Simulation summary

We ran ωB97M-V/C-PCM//B3LYP-D4 on the aqueous cleavage of the Si-N bond of Si(OSi(OH)3)(OH)2-NHSiH3 (a cluster model of nitride with silica on it) by F⁻ with NH4⁺ (3 further explicit waters, etchant at 1 mol/L, its parts already together, associative path) (remark: this method missed its lab check; ωB97M-V's Si-N barriers are far below those from measured etch rates) and found that its effective activation Gibbs energy at 25 °C (maximum rise above the lowest preceding minimum, reactants included) is 35.6 kJ mol⁻¹ and its log10 of the reaction rate per bond in 1/s from the Eyring equation at 25 °C with the preassociated etchant complex at 1 M is 6.5. We ran DD-PBE0 on HSE06 geometries on the B_C-Al_Si associate in 3C-SiC (3C polytype, charge -1, spin 1/2, about C3v symmetry, nucleus: C with 4 Si at 1.88 to 1.89 Å, 6.31 Å from the atom with the most spin, mean of 3 alike) and found that its isotropic HFCC for ¹³C is 2.84 MHz, its anisotropic ¹³C HFC A_aniso (A∥ = A_iso + 2A_aniso) is 0.90 MHz and its Voronoi spin population of the atom is 0.008 electrons. We ran RPBE on Co_Ti at the coincidence-site interface between C54 TiSi2(001) and WC-structure TaN(0001) terminated by Ta (one solute atom per 1.38 nm², matched at 7:19 surface cells, rotated by 4.2°, TaN strained by -1.2% and -1.8%, with a the shortest axis and c the longest) (remark: the same calculation in r2SCAN missed its lab check; an idealized interface, with no sites tried inside the TaN; may depend strongly on the coverage; the fracture surfaces are metastable; the conductor would break within itself first) and found that its effect of solute on work of separation, per solute atom, Rice-Wang (positive = cohesion-enhancing, negative = embrittling), TaN-side fracture surface carrying the solute is 0.92 eV. We ran transition-state theory on HSE06//r²SCAN+rVV10 with r²SCAN+rVV10's prefactor on a single Y adatom on clean GaN(10-10) (remark: the same calculation in r2SCAN+rVV10 missed its lab check on barriers; the adatom is metastable, as it's lower once it enters or rearranges the surface) and found that its adatom hop rate per path along the easy diffusion direction at 25 °C is 0.025 s⁻¹, its adatom hop rate per path along the easy diffusion direction at 100 °C is 19 s⁻¹, its adatom hop rate per path along the easy diffusion direction at 250 °C is 36000 s⁻¹ and its adatom hop rate per path along the easy diffusion direction at 400 °C is 2.4e+06 s⁻¹. We ran r2SCAN meta-GGA on the H_i-Ti_Al associate in wurtzite AlN (P6_3mc, hexagonal) (net spin 0 μB at charge +2 and 1 μB at charge +1, in a metastable form at charge +1) (remark: one charge is never the lowest (negative U); the pair isn't bound at some charges; such values missed their lab check) and found that its Franck–Condon relaxation energy in charge state +2 after a vertical transition from charge state +1 is 0.81 eV, its Huang-Rhys parameter for charge state +2, from the relaxed geometry of charge state +1 is 11, its ħω_eff, charge state q = +2, along the +2/+1 configuration coordinate is 66 meV, its Franck–Condon relaxation energy in charge state +1 after a vertical transition from charge state +2 is 0.79 eV, its Huang-Rhys parameter for charge state +1, from the relaxed geometry of charge state +2 is 12 and its ħω_eff, charge state q = +1, along the +2/+1 configuration coordinate is 61 meV. When the cyclo[C(CHCH2)CCCHCH](a) → cyclo[C(CHCH)CCCHCH](a) + H(a) step on a NiAl(100) slab with Al termination is calculated with r²SCAN+rVV10//rev-vdW-DF2 (remark: the same calculation in rev-vdW-DF2 missed its lab check), the activation energy (Ea) relative to the adsorbed reactant state is 0.83 eV. We ran B3LYP-D4/C-PCM with no outer waters on [Au(C2H3O2)(OH)(H2O)2]+ (solvent: water) (square planar, singlet, ligand bound by 1 carboxyl O; ligand, in any protonation state: acetate) and found that its O–H distance for the bond involving the most positive hydrogen atom is 0.978 angstrom, its ZPE correction is 304.6 kJ mol⁻¹ and its co-ordination number of the gold centre is 4. When Cu diffusion via vacancies in OsAl (Pm-3m, cubic) (on Os's site, paired with a vacancy of Os) is calculated with RPBE on r²SCAN geometries (remark: not checked against measurements), the solute–vacancy binding enthalpy at 0 K (positive when the pair is bound) is 0.24 eV. We ran B3LYP-D4/C-PCM on the second transition state in the aqueous cleavage of the Si-O bond of Si-OH at a corner of the cube Si8O12, whose other corners bear H (a cluster model of SiO2) by OH⁻ (3 further explicit waters, etchant at 1 mol/L, associative path; at this point: Si-O breaks and H transfer) and found that its Si(central)–O(leaving) bond length is 2.450 angstrom and its imaginary frequency (absolute value) is 189 cm-1. We ran HSE06 hybrid DFT on N on Si's site near the interface of pseudomorphic Si0.75Ge0.25 on Si(001) (2.4 Å into the Si from interface 1, at a site bonded to 4 Si) (remark: one site in one model; this method missed its lab check) and found that its +1/0 trap level above the Si0.75Ge0.25 valence band edge is 0.13 eV, its Ec − E(+1/0), Si0.75Ge0.25 is 0.78 eV, its Et − Ev (+1/0), Si is 0.39 eV, its trap level depth Ec − Et for the +1/0 transition, relative to Ec of silicon is 0.73 eV, its 0/-1 trap level above the Si0.75Ge0.25 valence band edge is 0.62 eV and its Ec − E(0/-1), Si0.75Ge0.25 is 0.29 eV. We ran PBEsol ΔSCF on r²SCAN+rVV10 geometries on an O atom (in C5HCuF6O2; bonded to C and Cu; one of 2 alike) of the adsorbed product of the step O-H* + Cu(hfac)2 → O-Cu(hfac)* + Hhfac on α-cristobalite SiO2(101) slab with single (Q3) silanols at a coverage of 4.9 nm⁻² (coverage 0.61 per nm²) (remark: its lab check passed, but had no case like this; the product may have lower forms) and found that its O 1s binding energy (referenced to the vacuum level of the adsorbate-free surface, calibrated to one measured line) is 538.67 eV and its EB(O 1s) − EB(substrate O 1s) is 0.73 eV. When an N atom (bonded to 3 C, and to Zr of the surface) of intact adsorbed NEt3 on hydroxylated monoclinic ZrO2(-111), with 4.5 bridging OH per nm² (coverage 0.75 per nm²) is calculated with r²SCAN ΔSCF on r²SCAN+rVV10 geometries (remark: its lab check passed, but had no case like this), the N 1s binding energy (referenced to the vacuum level of the adsorbate-free surface, calibrated to one measured line) is 404.00 eV.